Computed values

formula; case; method; remark; result
PO adsorbed on the Al/Sc-terminated Al3Sc(111) surface; -; r2SCAN+rVV10//rev-vdW-DF2; the same calculation in rev-vdW-DF2 missed its lab check; formation energy relative to H2O(g), PH3(g) and H2(g) -1.33 eV
CH2CCCHCHC adsorbed on Ir(211); -; optB88-vdW//rev-vdW-DF2; the same calculation in rev-vdW-DF2 missed its lab check; ΔE_form (ref. CH4(g) and H2(g)) 5.50 eV
F_O in amorphous In-Zn oxide (In:Zn = 2:1); O site originally coordinated by Zn (1.90 Å) and two In (2.05, 2.08 Å), E_F at the CBM, referenced to ½F2 and ½O2; HISS; "a learned potential made the glass; not checked against measurements; one site in one model; the ion has left its site, so it's more like an interstitial near a neutral vacancy; includes a lasting rearrangement of the glass"; E_form, charge state -1 0.11 eV
V_Si near the SiO2/Si(001) interface, model 3; Si region, 2.0 Å from interface no. 2, 4 Si in the site's first coordination shell, ε_F at the Si valence band top, atoms exchanged with elemental Si; HSE06; "one site in one model; the defect moves or rebonds away from this site; includes a wider rearrangement of the stack; not converged with the cell's size; not checked against measurements"; "E_form(q = 0) 2.35 eV; E_form(q = -1) 3.86 eV"
Al(CH3)2ClI adsorbed on Al-terminated Al3Ti(110); -; rev-vdW-DF2; this method missed its lab check; ΔE_f (vs. Al(s), CH4(g), HCl(g), HI(g), H2(g)) -2.46 eV
MoO(NH)Cl3/β-Mo2N(001) (mixed Mo/N termination); -; optB88-vdW//rev-vdW-DF2; the same calculation in rev-vdW-DF2 missed its lab check; ΔE_f (vs. Mo(s), HCl(g), NH3(g), H2O(g), H2(g)) -6.60 eV
CCCCO adsorbed on Mo(110); -; RPBE//rev-vdW-DF2; the same calculation in rev-vdW-DF2 missed its lab check; formation energy relative to CH4(g), H2O(g) and H2(g) 5.94 eV
F interstitial in amorphous In-Zn-O (In:Zn = 1:3); fluoride site in the -1 state, F–cation distances 2.02 Å (Zn) and 2.19 Å (In), E_F at the CB edge, ref. ½F2; DD-PBE0; "a learned potential made the glass; not checked against measurements; one site in one model"; E_form, charge state -1 -3.14 eV
CH2OH adsorbed on the Al/Rh-terminated RhAl(110) surface; -; optB88-vdW//rev-vdW-DF2; the same calculation in rev-vdW-DF2 missed its lab check; formation energy relative to CH4(g), H2O(g) and H2(g) 0.95 eV
interstitial F in amorphous InGaZnO4 (cooling rate of 270 × 10¹² K/s); fluoride site in the -1 state, F–cation distances 2.06 Å (Ga) and 2.21 Å (In), E_F at the CB edge, ref. ½F2; HISS; "a learned potential made the glass; not checked against measurements; one site in one model; includes a lasting rearrangement of the glass"; E_form, charge state -1 -3.39 eV
BOH adsorbed on W(110); -; RPBE//rev-vdW-DF2; the same calculation in rev-vdW-DF2 missed its lab check; formation energy relative to BH3(g), H2O(g) and H2(g) -2.17 eV
CH3NH adsorbed on the N/Ti-terminated TiN(100) surface; -; rev-vdW-DF2; this method missed its lab check; formation energy relative to CH4(g), NH3(g) and H2(g) 0.54 eV
Ta(CH3)(NH3)Cl2 adsorbed on N-terminated ε-TaN(10-11); -; RPBE//rev-vdW-DF2; "the same calculation in rev-vdW-DF2 missed its lab check; some starts fell apart, so it may be short-lived"; ΔE_f (vs. Ta(s), CH4(g), HCl(g), NH3(g), H2(g)) -2.79 eV
SiCl2CH2CHCH2 on the Si-terminated (111) surface of NiSi2; -; rev-vdW-DF2; this method missed its lab check; formation energy relative to CH4(g), SiH4(g), HCl(g) and H2(g) -0.29 eV
CHCCHCC adsorbed on the Al/Ir-terminated IrAl(110) surface; -; rev-vdW-DF2; this method missed its lab check; ΔE_form (ref. CH4(g) and H2(g)) 7.02 eV
O adsorbed on the Ni/Si-terminated NiSi(111) surface with 13.0 preadsorbed Si atoms per nm²; slab cell with a surface area of 1.16 nm²; r2SCAN+rVV10//rev-vdW-DF2; the same calculation in rev-vdW-DF2 missed its lab check on clean surfaces; "ΔE_form (ref. H2O(g) and H2(g)) -1.50 eV; change in adsorbate binding energy from the clean surface (positive = weakened, negative = strengthened) -0.08 eV"
interstitial H in amorphous In-Ga-Zn oxide (In:Ga:Zn = 1:4:1); mean over sites, Fermi level at the conduction band minimum, against ½H2; HISS; "a learned potential made the glass; not checked against measurements; some of its traps are shallow in r2SCAN, and may ionise in a larger cell"; E_form, charge state -1 0.07 eV
CF/Rh(111) adsorption system; -; RPBE//rev-vdW-DF2; the same calculation in rev-vdW-DF2 missed its lab check; formation energy relative to CH4(g), HF(g) and H2(g) 1.61 eV
CH3C(CH)C(CH2)CH3 on CsCl-type RuSi(110) terminated by both Ru and Si; -; r2SCAN+rVV10//rev-vdW-DF2; the same calculation in rev-vdW-DF2 missed its lab check; ΔE_form (ref. CH4(g) and H2(g)) 5.57 eV
Al(C2H5)3I adsorbed on Al-terminated Al3Ta(110); -; rev-vdW-DF2; this method missed its lab check; formation energy taking Al(s), CH4(g), HI(g) and H2(g) as the reference states 1.67 eV
surface-bound Ti(CH3)2 on (210)-oriented TiSi (silicon termination, axial lengths b < c < a); -; RPBE//rev-vdW-DF2; the same calculation in rev-vdW-DF2 missed its lab check; formation energy with Ti(s), CH4(g) and H2(g) as reference states 1.22 eV
Al(CH3)2Cl2 adsorbed on the Al/Ni-terminated NiAl(110) surface; -; RPBE//rev-vdW-DF2; the same calculation in rev-vdW-DF2 missed its lab check; formation energy taking Al(s), CH4(g), HCl(g) and H2(g) as the reference states -0.83 eV
CCHCHC adsorbed on Si-terminated C49-TiSi2(021) (axes a < c < b); -; rev-vdW-DF2; this method missed its lab check; ΔE_form (ref. CH4(g) and H2(g)) 4.76 eV
Pt(PF3)2 adspecies on the Si-terminated (011) surface of PtSi (cell axes b < a < c); -; rev-vdW-DF2; this method missed its lab check; formation energy taking Pt(s), HF(g), PH3(g) and H2(g) as the reference states -5.26 eV